PBE+D3(BJ) gives a neutral W-site vacancy (next to 3 S and 3 Se) in W₂SSe₃ [P3m1, No. 156] (24 atoms per supercell) (remark: doubtful) a net spin moment of the cell of 0.378 μB and a largest spin moment on one atom of 0.059 μB.